{"formula": "Li2ScTaSe4", "sg": "P2/m", "xc": "PET-OMAD-S (machine-learned potential)", "compression modulus [GPa]": 55}
{"formula": "YInAlN₃", "sg": "P3m1", "case": "-1% biaxial strain in the (0001) plane", "xc": "PBEsol", "unit cell dimension a [Å]": 3.199, "lattice parameter c [Å]": 7.820, "density [g/cm^3]": 6.535, "mean nearest-neighbour distance [Å]": 2.222, "shortest Al–neighbor distance in the first coordination shell [Å]": 2.138, "largest Al–ligand distance in the first coordination shell [Å]": 2.165}
{"formula": "HfZrTi₂O₈", "sg": "Cmm2", "case": "+0.5% uniaxial strain along [100]", "xc": "MS2", "directionally averaged hole effective mass (harmonic mean) [m_e]": 2.327}
{"formula": "Sc₂GeHfO₇", "sg": "Cm", "case": "+2% biaxial strain in the (001) plane", "xc": "r²SCAN", "unit cell dimension a [Å]": 6.734, "lattice constant b [Å]": 8.965, "lattice parameter c [Å]": 5.154, "density [g/cm^3]": 4.955, "mean nearest-neighbour distance [Å]": 1.884, "shortest Ge–neighbor distance in the first coordination shell [Å]": 1.733}
{"formula": "WZ aluminum arsenide", "case": "-1.5% biaxial strain in the (0001) plane", "expt.": "unstrained AlAs (F-43m): electronic permittivity = 8.16 (300 K); unstrained AlAs (zincblende, F-43m): refractive index = 3.178 (298 K, at band-gap photon energy)", "xc": "PBEsol", "lowest zone-centre optic mode frequency (negative when imaginary) [1/cm]": 65.59, "average high-frequency dielectric constant": 9.463, "long-wavelength refractive index n∞ averaged over polarisation directions": 3.076}
{"formula": "NbTi₂MoS₈", "sg": "P-6m2", "xc": "LDA", "density of states within about 0.4 eV of the Fermi energy [states/eV per atom]": 0.414}
{"formula": "FeV2O5", "sg": "Cmcm", "xc": "PBE+U", "unit cell dimension a [Å]": 3.838, "lattice constant b [Å]": 9.711, "lattice parameter c [Å]": 10.17}
{"formula": "Nb2MoVO8", "sg": "Pm", "case": "-1% uniaxial strain along [100]", "xc": "BLYP", "net magnetic moment μ [Bohr magnetons per atom]": 0.15}
{"formula": "hexagonal gallium nitride", "case": "+3.6% biaxial strain in the (11-20) plane, other dimensions held", "expt.": "unstrained GaN (hexagonal, P63mc): band gap = 3.4 eV", "xc": "HSE06@PBE", "calculated band gap [eV]": 2.46}
{"formula": "CuBiC2O6", "sg": "R-3", "xc": "SevenNet-0 (machine-learned potential)", "formation energy from the elements [eV atom⁻¹]": -1.20}
{"formula": "In₃GaAl₂N₆", "sg": "P3m1", "case": "-0.75% uniaxial strain along [1-100]", "xc": "PBEsol", "unit cell dimension a [Å]": 3.309, "lattice parameter c [Å]": 32.80, "density [g/cm^3]": 5.867, "mean nearest-neighbour distance [Å]": 1.976, "shortest Ga–neighbor distance in the first coordination shell [Å]": 1.923, "largest Ga–ligand distance in the first coordination shell [Å]": 2.009}
{"formula": "TiVO4", "sg": "Cmmm", "case": "on the lattice of WVO4", "xc": "PBE", "density of states at the Fermi energy [states/eV per atom]": 0.444, "spin polarization near EF [%]": 100, "largest single-site spin moment (m_max) [Bohr magnetons]": 1.007}
{"formula": "K2CuAs", "sg": "Cmcm", "xc": "PET-OMAD-S (machine-learned potential)", "lowest zone-centre optic mode frequency (negative when imaginary) [1/cm]": 53.27}
{"formula": "Hf₂Zr₅CN₆", "sg": "Cm", "xc": "PET-OMat-S (machine-learned potential)", "cell volume per atom [Å³/atom]": 12.1}
{"formula": "Pb₂HgS₃", "sg": "P3m1", "xc": "PBEsol", "directionally averaged hole effective mass (harmonic mean) [m_e]": 0.801}
{"formula": "NiAl", "sg": "R-3m", "expt.": "NiAl (β′, Pm-3m): formation enthalpy = -118 kJ/mol (298 K)", "xc": "r²SCAN", "formation energy from the elements [eV atom⁻¹]": -0.40}
{"formula": "monoclinic hafnium oxide", "expt.": "static permittivity = 17 (monoclinic)", "xc": "PBEsol", "low-frequency dielectric constant": 17.5}
{"formula": "TiW₂NbO₈", "sg": "Pmmm", "xc": "PBE", "lowest zone-centre optic mode frequency (negative when imaginary) [1/cm]": 32.39}
{"formula": "Zr₂CSn MAX phase", "case": "-0.75% biaxial strain in the (0001) plane", "xc": "PET-OMat-S (machine-learned potential)", "cell volume per atom [Å³/atom]": 18.0}
{"formula": "BaSc₂ZrO₆", "sg": "R32", "xc": "rigid-ion Morse (force field)", "lowest zone-centre optic mode frequency (negative when imaginary) [1/cm]": -232.1}
{"formula": "GeSi₂O₆", "sg": "C222", "xc": "PBE", "largest O–ligand distance in the first coordination shell [Å]": 1.759}
{"formula": "SnHf₃O₈", "sg": "Cmmm", "xc": "GLLB-SC", "directionally averaged hole effective mass (harmonic mean) [m_e]": 2.240}
{"formula": "Mg₂LaTaO₆", "sg": "R-3", "case": "-1% biaxial strain in the (0001) plane", "xc": "optB88-vdW", "calculated Eg (direct) [eV]": 4.554}
{"formula": "WSeTe", "case": "two-dimensional (2D) nanosheet", "xc": "PBEsol", "remark": "without LO-TO splitting", "top zone-centre optical mode [1/cm]": 280}
{"formula": "Li₆BiAsO₈", "sg": "P2", "xc": "PBEsol", "conduction-band effective mass [m_e]": 0.68}
{"formula": "Mn₂ZnS₃", "sg": "Immm", "case": "+4.5% uniaxial strain along [001], other dimensions held", "xc": "MACE-MPA-0 (machine-learned potential)", "remark": "not the ground state", "energy relative to the unstrained structure [meV atom⁻¹]": 11.05, "uniaxial stress (+ tensile, − compressive) [GPa]": 4.447}
{"formula": "Pt3Zn3SnSb", "sg": "Pmm2", "case": "-0.75% biaxial strain in the (100) plane", "xc": "PET-MAD-S 1.6 (machine-learned potential)", "remark": "doubtful: it relaxed to a cell whose proportions differ from the given one's by over 8%", "cell volume per atom [Å³/atom]": 17.1}
{"formula": "t-zirconia", "case": "+1.6% uniaxial strain along [100], other dimensions held", "xc": "PBEsol", "energy relative to the unstrained structure [meV atom⁻¹]": 2.899, "uniaxial stress (+ tensile, − compressive) [GPa]": 5.677}
{"formula": "ErFeNiSi₂", "sg": "I-4m2", "xc": "MACE-MPA-0 (machine-learned potential)", "formation energy from the elements [eV atom⁻¹]": -0.77}
{"formula": "CdZn₅S₆", "sg": "P3m1", "case": "-1.5% biaxial strain in the (0001) plane", "xc": "PBEsol", "cell volume per atom [Å³/atom]": 19.7}
{"formula": "Fe2CoNiB4", "sg": "Pm", "case": "+3.6% shear strain between [001] and [010]", "xc": "PBEsol", "mean nearest-neighbour distance [Å]": 1.934, "shortest B–neighbor distance in the first coordination shell [Å]": 1.774, "largest B–ligand distance in the first coordination shell [Å]": 1.843}
{"formula": "PdNb₂Te₆", "case": "two-dimensional (2D) nanosheet, -0.75% biaxial strain in its plane", "xc": "rev-vdW-DF2", "work function Φ [eV]": 4.77}